- YbSiTe₃ [R-3, no. 148]: r2SCAN+rVV10 volume 32.1 Å³ per atom
- rhombohedral TiBaO₃, iron at the barium position, growth conditions most conducive to defect formation: r2SCAN with HSE06 band edges (remark: further charges may be stable) formation energy with Fermi level at valence band top (charge +2) -2.14 eV, formation energy with Fermi level at valence band top (charge +1) -0.79 eV, formation energy with Fermi level at valence band top (charge 0) 1.63 eV, formation energy with Fermi level at valence band top (charge -1) 5.96 eV
- Cr₃GeN [P-42₁m, no. 113], (110) surface, top layer Cr, then Cr₂N₂: r2SCAN work function 3.86 eV
- (Nb₀.₈₇₅Fe₀.₁₂₅)₂O₅ [C2/c, no. 15], disordered solid solution: HSE06 computed band gap 2.36 eV
- cubic In₂O₃, tin–fluorine defect pair (Sn_In–F_O): PBE0 binding energy (positive if they attract) (F_O(+1) + Sn_In(+1) → F_O–Sn_In(+2)) -0.60 eV
- Fe2O(PO4) [C2/c]: r2SCAN+U net moment 0.00 μB per atom
- t-VLaO₄, neutral vacancy on the vanadium sublattice, V-rich conditions: r2SCAN defect formation energy 13.47 eV
- Ca0.625Y0.375VO3 [Pnma], random alloy: HSE06 computed band gap 1.36 eV
- Bi₃AsSe₃ [P2₁/m, no. 11], (001) surface, top layer BiSe, then Se, from the bulk band edges: r2SCAN+rVV10 electron affinity 4.44 eV
- Mn₂MgSe₃ [Immm, no. 71], (010) surface, top layer Mn2MgSe3, then Mn2MgSe3, from the bulk band edges: r2SCAN ionization potential 4.77 eV
- AgTa2F12 [P-1], (100) surface, ending in F over 2 F, from the bulk band edges: HSE06 electron affinity 7.79 eV
- wurtzstannite SnZnCu₂S₄, (210) surface, top layer SnZnCu2S4, then SnZnCu2S4, from the bulk band edges: r2SCAN electron affinity 4.99 eV